Computed values

Calculations on Ge with an amorphous Ti₀.₇Mg₀.₃O₁.₇ overlayer with r2SCAN with hybrid band edges (remark: a learned potential made the glass; this method failed its lab check) yield a conduction-edge offset (barrier for electrons) of 1.511 eV and a valence-edge offset (barrier for holes) of 2.858 eV.
Calculations on LaRu2 on O-terminated diamond(001) with r2SCAN with HSE06 band edges (remark: this method failed its lab check) yield an electron injection barrier of 4.32 eV and a hole injection barrier of 0.98 eV.
With r2SCAN+rVV10 with HSE06 band edges, we obtain for a Ta₂C(01-11) (P-3m1)/Mg₃NF₃(100) (Pm-3m) Schottky contact (remark: this method failed a lab check: a barrier's change between two metals on one substrate) an electron injection barrier of 2.30 eV and a hole injection barrier of 3.19 eV.
Calculations on an Ir(111)/Ta₂O₅(100) (B-type pentoxide type) stack with r2SCAN+rVV10 with HSE06 band edges yield an electron injection barrier of 1.34 eV.
Calculations on a TiGa₃(001) (I4/mmm)/K₂Se₃(010) (Cmc2₁) Schottky contact with r2SCAN+rVV10 with HSE06 band edges (remark: this method failed a lab check: a barrier's change between two metals on one substrate) yield an electron injection barrier of 0.19 eV and a hole injection barrier of 1.29 eV.
With r2SCAN with HSE06 band edges, we obtain for the ZrZn₂/BP(001) contact (remark: this method failed its lab check) an electron injection barrier of 1.14 eV and a hole injection barrier of 0.81 eV.
Calculations on a HfN(100) (Fm-3m)/KAuO₂(001) (Pmmm) Schottky contact with r2SCAN+rVV10 with HSE06 band edges (remark: this method failed a lab check: a barrier's change between two metals on one substrate) yield an electron injection barrier of 1.81 eV and a hole injection barrier of 1.09 eV.
Calculations on Pt3Sn on CdSe(0001) with r2SCAN with HSE06 band edges (remark: this method failed its lab check) yield an electron injection barrier of 0.37 eV and a hole injection barrier of 1.05 eV.